- Al₆Co₅Pt (space group Cmmm): DFT-LDA total magnetic moment per atom 0.08 μB/atom
- Ba2CuSi2O7 (space group P-421m), at 4 GPa: HSE06 hybrid DFT total magnetic moment per atom 0.08 μB/atom